Computed values

| Compound | Space group | System | Functional | CBM depth below vacuum [eV] |
|---|---|---|---|---|
| rhombohedral Cd2Se3TeZn2(11-20) surface | R3m, rhombohedral | film 10.5 angstroms in thickness | DFT (r2SCAN) | 4.02 |
| Li2TlCl3 | Immm | (010) surface, 12.8 Å film | vdW-DF-C09 | 2.74 |
| Ag2CdGeSe3Te | Cm | (010) surface, 4.2 Å film | DFT (r2SCAN) | 3.88 |
| BrOSc | - | neutral vacant bromine site in a sheet, 24 atoms/cell | hybrid DFT (HSE06) | 3.20 |
| orthorhombic Cd3S2Te(010) surface | Fdd2, orthorhombic | film 12.8 angstroms in thickness | hybrid DFT (HSE06) | 4.05 |
| monoclinic IrO4Ta(100) surface | C2/m, monoclinic | film 11.9 angstroms in thickness | OFR2 | 5.34 |
| monoclinic Br6Ca2Mn | C2/m, monoclinic | 2D sheet, thickness of 2 layers | optPBE-vdW | 4.59 |
| tetragonal ordered Mg0.8Zn0.2Se(100) surface | I-4m2, tetragonal | film 8.3 angstroms in thickness | mBEEF | 3.38 |
| orthorhombic AgScSe2(010) surface | P212121, orthorhombic | film 9.8 angstroms in thickness | r²SCAN+SOC | 4.32 |
| monoclinic Mg2Te3Zn(010) surface | Cc, monoclinic | film 20.1 angstroms in thickness | DFT (LDA) | 3.96 |
| tetragonal Ac2H4S2Sr(100) surface | I4/mmm, tetragonal | film 4.2 angstroms in thickness | DFT-PBEsol | 1.92 |
| monoclinic ordered Cs0.2Rb0.8F(100) surface | C2/m, monoclinic | film 5.8 angstroms in thickness | DFT-PBEsol | 1.42 |